Crystal & Symmetry & System & Method & Result \\
\hline
CsMn2Be2As3 & P4mm & - & r2SCAN+rVV10 & highest magnetic moment on any atom 3.82 μ_B; spontaneous magnetization 0.00 T; FM stabilisation energy against the most favourable competing order -447 meV per magnetic atom \\
barium gallate & P6₃22 & - & PBE & atomic volume 16.5 Å³/atom \\
LaPS & Pnma & - & PBE & density 4.92 g/cm^3; formation energy with respect to competing phases 92 meV per atom; cohesive energy (E_coh) 5.17 eV/atom \\
calcium iridium boride (CaIr₂B₂) & Fddd & - & PBE & elastic shear modulus 60.2 GPa; E-modulus 162 GPa \\
Ni2(AsO4)Cl & I41/amd & - & r2SCAN+U & density 4.50 g/cm^3 \\
NH₄NiCl₃ & I4/mcm & - & r2SCAN & net magnetization 0.00 μB/atom \\
CaFe2O5 & C2/c & - & r2SCAN & net magnetization 0.00 μB/atom \\
cesium cobalt iron fluoride (CsCoFeF₇) & P4/n & - & r2SCAN+rVV10 & computed min. direct gap 1.20 eV \\
mercury tungsten fluoride (HgWF₆) & R-3 & - & r2SCAN & density 5.07 g/cm^3; formation energy with respect to competing phases 53 meV per atom; cohesive energy (E_coh) 4.19 eV/atom \\
GdPS & Pnma & - & r2SCAN & computed band gap Eg 0.13 eV \\
thallium lutetium fluoride (TlLuF₆) & P-6 & - & an optimally tuned hybrid (PBE-based) & Wannier function spread (tuning orbital) 0.33 Å² \\
GeSeS & Pm & gap: HSE06, wavelength: 589, thickness: 500 & an independent-particle absorption spectrum (r2SCAN+D4, shifted to HSE06's gap) & computed energy of the absorption threshold above the fundamental gap 0.75 eV; difference in optical absorption threshold between polarizations 0.75 eV; absorption coefficient at 589 nm 1.11 per μm; photovoltaic efficiency limit for an absorber thickness of 500 nm 18.0 % \\
titanium tantalum oxide (TiTa₂O₇) & C2/c & - & PBE & net magnetization 0.00 μB/atom \\
CuFeSe2 & P-42m & - & r2SCAN+rVV10 & heat of formation -0.36 eV/atom \\
bismuth magnesium telluride (Bi₄MgTe₇) & P-3m1 & - & r2SCAN+rVV10 & density 7.22 g/cm^3; formation energy with respect to competing phases 4 meV per atom; cohesive energy (E_coh) 2.85 eV/atom \\
Mo5PtB2 & I4/mcm & - & PBE & net magnetization 0.00 μB/atom \\